Simulation summary

Q: What does WC give for a neutral vacant F site (Va_F) in lithium fluoride (LiF) (I4/mmm) (biaxially strained by +0.5% in the (001) plane, cell of 32 atoms)?
A: The total spin magnetic moment of the cell is 1 μB and the largest local magnetic moment (spin contribution) is 0.027 μB.